Within r²SCAN, CsLiTeBr4Cl2 (C2) is found to have a shear modulus (Hill average) of 4.46 GPa, a Young's modulus (Hill average) of 11.89 GPa, a highest zone-centre vibration of the computed cell of 278.7 cm⁻¹, a Poisson's ratio (Hill average) of 0.333, a longitudinal speed of sound in a polycrystal of 2.329 km/s and a transverse speed of sound in a polycrystal of 1.165 km/s. Within GGA-PBEsol, Na2PtC6N6 (No. 162) is found to have a shear modulus (Hill average) of 9.07 GPa, a Young's modulus (Hill average) of 23.66 GPa, an elastic constant C11 of 24.98 GPa, an elastic constant C12 of 13.35 GPa, an elastic constant C13 of 18.62 GPa and an elastic constant C33 of 37.97 GPa. Within PET-OMat-S (machine-learned potential), LaNi2Ga (No. 194) is found to have a shear modulus (Hill average) of 30.44 GPa, a Young's modulus (Hill average) of 81.17 GPa, an elastic constant C11 of 158.3 GPa, an elastic constant C12 of 72.74 GPa, an elastic constant C13 of 48.83 GPa and an elastic constant C33 of 100.7 GPa. Hf2Zr4Si3 (No. 38) was studied in PET-MAD-S 1.6 (machine-learned potential), where its shear modulus (Hill average) equals 65.14 GPa, its Young's modulus (Hill average) equals 165.1 GPa, its highest zone-centre vibration of the computed cell equals 406.9 cm⁻¹, its energy of mixing from Hf2Si and Zr2Si in the P-62m structure equals -30.83 meV/atom, its Poisson's ratio (Hill average) equals 0.267 and its longitudinal speed of sound in a polycrystal equals 5.188 km/s. Within MACE-MPA-0 (machine-learned potential), Fe8CoNi (No. 156) is found to have a shear modulus (Hill average) of 46.82 GPa, a Young's modulus (Hill average) of 112.5 GPa, an elastic constant C11 of 160.9 GPa, an elastic constant C12 of 73.64 GPa, an elastic constant C13 of -13.05 GPa and an elastic constant C33 of 161.5 GPa. AuCrTe2 (No. 166) was studied in PET-OMat-S (machine-learned potential), where its shear modulus (Hill average) equals 16.30 GPa, its Young's modulus (Hill average) equals 44.00 GPa, its elastic constant C11 equals 58.67 GPa, its elastic constant C12 equals 23.37 GPa, its elastic constant C13 equals 39.50 GPa and its elastic constant C33 equals 187.9 GPa. Ti4Mo3 (C2/m) was studied in PET-OMat-S (machine-learned potential), where its shear modulus (Hill average) equals 38.66 GPa, its Young's modulus (Hill average) equals 107.0 GPa, its Poisson's ratio (Hill average) equals 0.384, its longitudinal speed of sound in a polycrystal equals 5.412 km/s, its transverse speed of sound in a polycrystal equals 2.346 km/s and its elastic Debye temperature equals 311.9 K. Within SevenNet-l3i5 (machine-learned potential), Mo3PdSe8 (No. 148) is found to have a shear modulus (Hill average) of 33.32 GPa, a Young's modulus (Hill average) of 91.28 GPa, a highest zone-centre vibration of the computed cell of 211.9 cm⁻¹, an energy of mixing from PdSe2 and MoSe2 in the Pa-3 structure of -19.41 meV/atom, a Poisson's ratio (Hill average) of 0.370 and a longitudinal speed of sound in a polycrystal of 4.790 km/s. RuCuAl (No. 216) was studied in GGA-PBEsol, where its shear modulus (Hill average) equals 15.32 GPa, its Young's modulus (Hill average) equals 44.55 GPa, its elastic constant C11 equals 179.2 GPa, its elastic constant C12 equals 151.8 GPa and its elastic constant C44 equals 16.52 GPa. Within MACE-MPA-0 (machine-learned potential), NbCo4Al5 (No. 123) is found to have a shear modulus (Hill average) of 102.9 GPa, a Young's modulus (Hill average) of 260.8 GPa, an elastic constant C11 of 294.0 GPa, an elastic constant C12 of 130.3 GPa, an elastic constant C13 of 139.6 GPa and an elastic constant C33 of 274.0 GPa. Within SevenNet-l3i5 (machine-learned potential), YZr2Ni9 (No. 166) is found to have a shear modulus (Hill average) of 55.57 GPa, a Young's modulus (Hill average) of 150.3 GPa, an elastic constant C11 of 249.2 GPa, an elastic constant C12 of 135.4 GPa, an elastic constant C13 of 124.2 GPa and an elastic constant C33 of 261.0 GPa. CaPbS2 (P4/mmm) was studied in GGA-PBEsol, where its shear modulus (Hill average) equals 33.81 GPa, its Young's modulus (Hill average) equals 85.41 GPa, its elastic constant C11 equals 104.7 GPa, its elastic constant C12 equals 54.26 GPa, its elastic constant C13 equals 19.69 GPa and its elastic constant C33 equals 143.6 GPa. Within MACE-MPA-0+D3(BJ) (machine-learned potential), AgCdInSe3 (No. 8) is found to have a shear modulus (Hill average) of 9.82 GPa, a Young's modulus (Hill average) of 27.51 GPa, a Poisson's ratio (Hill average) of 0.401, a longitudinal speed of sound in a polycrystal of 3.252 km/s, a transverse speed of sound in a polycrystal of 1.323 km/s and an elastic Debye temperature of 146.5 K. Within SevenNet-l3i5 (machine-learned potential), spinel Mg2VO4 is found to have a shear modulus (Hill average) of 54.21 GPa, a Young's modulus (Hill average) of 145.4 GPa, an elastic constant C11 of 196.4 GPa, an elastic constant C12 of 129.8 GPa, an elastic constant C44 of 75.17 GPa and a Poisson's ratio (Hill average) of 0.341. TaNi5 (No. 65) was studied in EAM (force field), where its shear modulus (Hill average) equals 89.14 GPa, its Young's modulus (Hill average) equals 233.4 GPa, its Poisson's ratio (Hill average) equals 0.309, its longitudinal speed of sound in a polycrystal equals 5.330 km/s, its transverse speed of sound in a polycrystal equals 2.802 km/s and its elastic Debye temperature equals 412.5 K. Within Stillinger-Weber (force field), CdZn2HgS3Se (No. 1) is found to have a shear modulus (Hill average) of 29.58 GPa, a Young's modulus (Hill average) of 77.96 GPa, a highest zone-centre vibration of the computed cell of 433.2 cm⁻¹, an energy of mixing from CdZn3S3Se and CdHg3S3Se in the Cm structure of 9.650 meV/atom, a Poisson's ratio (Hill average) of 0.318 and a longitudinal speed of sound in a polycrystal of 4.451 km/s. AuCu2SiS4 (I-42m) was studied in MACE-MPA-0 (machine-learned potential), where its shear modulus (Hill average) equals 20.72 GPa, its Young's modulus (Hill average) equals 56.88 GPa, its elastic constant C11 equals 92.62 GPa, its elastic constant C12 equals 69.18 GPa, its elastic constant C13 equals 65.58 GPa and its elastic constant C33 equals 86.75 GPa. spinel CdAl2O4 (Fd-3m) was studied in r²SCAN, where its shear modulus (Hill average) equals 73.25 GPa, its Young's modulus (Hill average) equals 195.6 GPa, its elastic constant C11 equals 251.9 GPa, its elastic constant C12 equals 170.2 GPa, its elastic constant C44 equals 108.2 GPa and its Poisson's ratio (Hill average) equals 0.335. Ba8Pt3S (No. 166) was studied in PET-OMAD-S (machine-learned potential), where its shear modulus (Hill average) equals 18.81 GPa, its Young's modulus (Hill average) equals 43.46 GPa, its elastic constant C11 equals 32.91 GPa, its elastic constant C12 equals 12.58 GPa, its elastic constant C13 equals 4.49 GPa and its elastic constant C33 equals 92.79 GPa. SrCaU2O8 (No. 10) was studied in MACE-MPA-0 (machine-learned potential), where its shear modulus (Hill average) equals 53.64 GPa, its Young's modulus (Hill average) equals 143.0 GPa, its highest zone-centre vibration of the computed cell equals 672.0 cm⁻¹, its energy of mixing from SrUO4 and CaUO4 in the R-3m structure equals 6.218 meV/atom, its Poisson's ratio (Hill average) equals 0.333 and its longitudinal speed of sound in a polycrystal equals 5.373 km/s. Within rigid-ion Morse (force field), Fe2GeO5 (No. 63) is found to have a shear modulus (Hill average) of 90.45 GPa, a Young's modulus (Hill average) of 236.2 GPa, a Poisson's ratio (Hill average) of 0.306, a longitudinal speed of sound in a polycrystal of 7.896 km/s, a transverse speed of sound in a polycrystal of 4.177 km/s and an elastic Debye temperature of 633.1 K. RbAlSe2 (No. 15) was studied in PET-MAD-S 1.6+D3(BJ) (machine-learned potential), where its shear modulus (Hill average) equals 9.77 GPa, its Young's modulus (Hill average) equals 24.91 GPa, its highest zone-centre vibration of the computed cell equals 454.6 cm⁻¹, its Poisson's ratio (Hill average) equals 0.274, its longitudinal speed of sound in a polycrystal equals 2.931 km/s and its transverse speed of sound in a polycrystal equals 1.635 km/s. HfTi3Ir2Al16 (No. 107) was studied in PET-OMat-S (machine-learned potential), where its shear modulus (Hill average) equals 58.81 GPa, its Young's modulus (Hill average) equals 150.0 GPa, its highest zone-centre vibration of the computed cell equals 432.2 cm⁻¹, its energy of mixing from Hf2IrAl8 and Ti2IrAl8 in the P4/mmm structure equals 0.748 meV/atom, its Poisson's ratio (Hill average) equals 0.275 and its longitudinal speed of sound in a polycrystal equals 6.033 km/s. Within SevenNet-0 (machine-learned potential), Mg4Y5Zn (No. 123) is found to have a shear modulus (Hill average) of 15.79 GPa, a Young's modulus (Hill average) of 42.56 GPa, an elastic constant C11 of 63.41 GPa, an elastic constant C12 of 38.81 GPa, an elastic constant C13 of 38.77 GPa and an elastic constant C33 of 60.21 GPa. Mg6Te5Se (No. 12) was studied in HSE06, where its shear modulus (Hill average) equals 34.76 GPa, its Young's modulus (Hill average) equals 85.37 GPa, its energy of mixing from MgSe and MgTe in the Fm-3m structure equals 14.26 meV/atom, its Poisson's ratio (Hill average) equals 0.228, its longitudinal speed of sound in a polycrystal equals 4.555 km/s and its transverse speed of sound in a polycrystal equals 2.704 km/s. Ba2Nb2O7 (C2/m) was studied in MACE-MPA-0 (machine-learned potential), where its shear modulus (Hill average) equals 18.96 GPa, its Young's modulus (Hill average) equals 50.30 GPa, its Poisson's ratio (Hill average) equals 0.326, its longitudinal speed of sound in a polycrystal equals 4.247 km/s, its transverse speed of sound in a polycrystal equals 2.156 km/s and its elastic Debye temperature equals 260.0 K. Zr4Ti4Cu3Ag (No. 107) was studied in EAM (force field) (remark: doubtful: it relaxed to a cell whose proportions differ from the given one's by over 8%), where its shear modulus (Hill average) equals 30.35 GPa, its Young's modulus (Hill average) equals 83.64 GPa, its highest zone-centre vibration of the computed cell equals 267.0 cm⁻¹, its Poisson's ratio (Hill average) equals 0.378, its longitudinal speed of sound in a polycrystal equals 4.800 km/s and its transverse speed of sound in a polycrystal equals 2.125 km/s. V3Cu (No. 65) was studied in PET-MAD-S 1.6 (machine-learned potential), where its shear modulus (Hill average) equals 44.52 GPa, its Young's modulus (Hill average) equals 122.0 GPa, its Poisson's ratio (Hill average) equals 0.370, its longitudinal speed of sound in a polycrystal equals 5.549 km/s, its transverse speed of sound in a polycrystal equals 2.519 km/s and its elastic Debye temperature equals 361.4 K. chalcopyrite-type ZnGeP2 was studied in HSE12s, where its shear modulus (Hill average) equals 54.66 GPa, its Young's modulus (Hill average) equals 134.9 GPa, its elastic constant C11 equals 135.3 GPa, its elastic constant C12 equals 57.01 GPa, its elastic constant C13 equals 60.22 GPa and its elastic constant C33 equals 135.0 GPa. Within GGA-PBEsol, Sc6AlN7 (No. 166) is found to have a shear modulus (Hill average) of 159.6 GPa, a Young's modulus (Hill average) of 384.7 GPa, an elastic constant C11 of 436.1 GPa, an elastic constant C12 of 116.2 GPa and an elastic constant C13 of 99.16 GPa. Within PET-MAD-S 1.6 (machine-learned potential), Y4PoTe3 (No. 221) is found to have a shear modulus (Hill average) of 13.70 GPa, a Young's modulus (Hill average) of 38.14 GPa, a highest zone-centre vibration of the computed cell of 162.7 cm⁻¹ and a Poisson's ratio (Hill average) of 0.392. CaMg3Zn (No. 11) was studied in MACE-MPA-0 (machine-learned potential), where its shear modulus (Hill average) equals 16.58 GPa, its Young's modulus (Hill average) equals 42.57 GPa, its Poisson's ratio (Hill average) equals 0.284, its longitudinal speed of sound in a polycrystal equals 4.778 km/s, its transverse speed of sound in a polycrystal equals 2.626 km/s and its elastic Debye temperature equals 299.5 K.